{"compound": "low-density amorphous InGaZnO₄ (5.53 g/cm³)", "system": "24 In atoms, quenched, defect-free, sample ID 7", "method": "r²SCAN", "remark": "not checked against measurements; a learned potential made the glass", "standard deviation over atoms of the initial-state In 1s shift [eV]": 0.26, "lowest initial-state In 1s binding-energy shift (relative to their mean) [eV]": -0.48, "highest initial-state In 1s binding-energy shift (relative to their mean) [eV]": 0.47}